We ran r2SCAN+rVV10 on C2H6 adsorbed on single-layer WS2 without a substrate (molecularly adsorbed at 0.72 per nm²) and found that its deformation energy of the surface is 0.00 eV, its deformation energy of the adsorbate is 0.00 eV, its interaction energy of the deformed adsorbate and surface is -0.19 eV and its nonlocal dispersion term of the adsorption energy is -0.15 eV.
When clean monoclinic ZrO2(-111) substrate after SnCl4 adsorption (molecularly adsorbed at 0.75 per nm²) is calculated with r2SCAN+rVV10, the deformation energy of the surface is 1.31 eV, the deformation energy of the adsorbate is 1.83 eV, the interaction energy of the deformed adsorbate and surface is -5.90 eV, the nonlocal dispersion term of the adsorption energy is -0.60 eV, the zero-point energy change on adsorption is 0.03 eV and the highest harmonic wavenumber of the adsorbate is 386 cm-1.
When MoCl5 adsorbed on Si(111)-(1×1)-Cl with monolayer Cl termination of the top Si atoms (molecularly adsorbed at 0.87 per nm²) is calculated with r2SCAN+rVV10 (remark: the gap nearly closes, so it's sensitive to the cell and method), the deformation energy of the surface is 0.00 eV, the deformation energy of the adsorbate is 0.00 eV, the interaction energy of the deformed adsorbate and surface is -0.37 eV, the nonlocal dispersion term of the adsorption energy is -0.28 eV, the zero-point energy change on adsorption is 0.01 eV and the highest harmonic wavenumber of the adsorbate is 445 cm-1.
We ran r2SCAN+rVV10 on CF adsorbed on bare monoclinic HfO2(-111) (coverage 0.76 per nm², intact) (remark: at best metastable, as a reacted form is lower in r2SCAN+rVV10; a bond of the surface opens) and found that its deformation energy of the surface is 1.33 eV, its deformation energy of the adsorbate is 0.10 eV, its interaction energy of the deformed adsorbate and surface is -4.08 eV, its nonlocal dispersion term of the adsorption energy is -0.14 eV, its zero-point energy change on adsorption is 0.11 eV and its highest harmonic wavenumber of the adsorbate is 1173 cm-1.
When hexafluoroacetylacetone (enol) adsorbed on bare hexagonal La2O3(0001) (molecularly adsorbed at 0.83 per nm²) is calculated with r2SCAN+rVV10, the deformation energy of the surface is 1.32 eV, the deformation energy of the adsorbate is 2.03 eV, the interaction energy of the deformed adsorbate and surface is -5.73 eV and the nonlocal dispersion term of the adsorption energy is -0.66 eV.